Simulation summary

DFT (r2SCAN) gives VZnGa$_{2}$ [I-4m2] (-1.2% uniaxial strain parallel to [001]) a lattice constant a of 3.650 Å, a lattice constant c of 8.494 Å, a density of 7.505 g/cm³, a mean distance to the nearest neighbour of 2.581 Å, a shortest distance from Zn to its first shell of neighbours of 2.581 Å and a longest distance from Zn to its first shell of neighbours of 2.800 Å.
r²SCAN+D3(BJ) gives C$_{18}$H$_{12}$CuS$_{12}$ [P-1] ((010)-plane biaxial strain: +1.5%) a lattice constant a of 6.459 Å, a lattice constant b of 7.235 Å, a lattice constant c of 12.21 Å, a density of 2.055 g/cm³, a mean distance to the nearest neighbour of 1.373 Å and a shortest distance from S to its first shell of neighbours of 1.709 Å.